Calculated properties

At the DFT-PBEsol level, BaAl4 [I4/mmm] shows a mass density of 3.55 g/cm^3 and a density of states at the Fermi energy of 0.26 per eV per atom. In the lab, it shows a density of 3.54 g/cm³ (X-ray density). At the DFT-r2SCAN level, InNb2O5 [Cmmm] shows a mass density of 6.18 g/cm^3, an atomisation energy per atom of 6.05 eV per atom and a density of states at the Fermi energy of 0.229 per eV per atom. At the r2SCAN+rVV10 level, SmAuAs2 [P4/nmm] shows a mass density of 9.93 g/cm^3, an energy relative to competing phases of 40 meV per atom and a density of states at the Fermi energy of 0.19 per eV per atom. According to DFT-r2SCAN, Ge2ON2 [Cmc21] has a mass density of 4.55 g/cm^3, an energy relative to competing phases of 4 meV per atom and an atomisation energy per atom of 4.69 eV per atom. At the DFT-r2SCAN level, TaWC [P3m1] shows a mass density of 15.93 g/cm^3, an energy relative to competing phases of 98 meV per atom, an atomisation energy per atom of 8.21 eV per atom and a density of states at the Fermi energy of 0.32 per eV per atom. According to DFT-r2SCAN, Bi2CdSe3Br2 [C2/m] has a mass density of 5.98 g/cm^3, an energy relative to competing phases of 59 meV per atom and an atomisation energy per atom of 2.60 eV per atom. According to DFT-r2SCAN, Na8(HPO4)(PO4)2 [Pmn21] has a mass density of 2.42 g/cm^3, an energy relative to competing phases of 35 meV per atom and an atomisation energy per atom of 4.57 eV per atom. According to DFT-r2SCAN, K2Na2BeP2 [R-3m] has a mass density of 1.65 g/cm^3, an energy relative to competing phases of 27 meV per atom and an atomisation energy per atom of 2.55 eV per atom.